Calculations on Zr2BeGeTe (P-6m2, hexagonal) with r2SCAN+rVV10 yield a formation energy from the elements of -0.88 eV per atom.
With HSE06, we obtain for SrLa2O4 (R-3m, rhombohedral) a formation energy from the elements of -3.17 eV per atom.
Calculations on ScMg4Al3B16 (P6/mmm) with r²SCAN yield a formation energy from the elements of -0.28 eV per atom.
Calculations on Mg2TaN3 (Cmc2_1, orthorhombic) with HSEsol yield a formation energy from the elements of -1.19 eV per atom.
Calculations on Y3ScO6 (R-3, rhombohedral) with r2SCAN0 yield a formation energy from the elements of -3.94 eV per atom.
Calculations on Zr2TiIr3BiSb2 (I-4m2, tetragonal) with r²SCAN yield a formation energy from the elements of -0.92 eV per atom.
Calculations on nickel(IV) oxide (NiO2) (Pnnm, orthorhombic) with r2SCAN+U+rVV10 yield a formation energy from the elements of -0.59 eV per atom.
With r²SCAN, we obtain for Pt16Sn16S15 (R3, rhombohedral) a formation energy from the elements of -0.61 eV per atom.
Calculations on CaTc2Zn3 (P6/mmm, hexagonal) with PBEsol yield a formation energy from the elements of 0.10 eV per atom.
Measurements on GeTe (R3m) find a formation enthalpy of -7.8 kcal/mol (298 K). With r²SCAN, we obtain for germanium(II) telluride (GeTe) (Cmcm, orthorhombic) a formation energy from the elements of 0.03 eV per atom.
In the lab, Si2Te3 (P-31c) shows a formation enthalpy of -18.6 kcal/mol, or -0.161 eV/atom (298 K). With r²SCAN, we obtain for silicon sesquitelluride (Si2Te3) (C2, monoclinic) a formation energy from the elements of -0.10 eV per atom.
Calculations on ZnAl2SnN4 (Pc, monoclinic) with r²SCAN yield a formation energy from the elements of -0.86 eV per atom.
With r²SCAN, we obtain for Cu5Te4 (P3m1, trigonal) a formation energy from the elements of -0.01 eV per atom.
With r²SCAN, we obtain for Be5Si2N6 (C2/c, monoclinic) a formation energy from the elements of -1.29 eV per atom.
Calculations on CoNiCu2 (P-6m2, hexagonal) with r²SCAN yield a formation energy from the elements of 0.09 eV per atom.
Calculations on SrFe2O4 (Pnma, orthorhombic) with r2SCAN+U yield a formation energy from the elements of -2.12 eV per atom.